{"formula": "zinc-blende InAs", "sg": "F-43m", "case": "As vacancy", "xc": "r2SCAN+rVV10 with HSE06 band edges", "(0/+1) CTL above the VBM [eV]": 0.42, "(0/+1) CTL below the CBM [eV]": 0.00}
{"formula": "La(H2PO2)3", "sg": "P-1", "case": "(001) surface, ending in O over H2P and H, from the bulk band edges", "xc": "HSE06 hybrid DFT", "ionization potential [eV]": 8.03}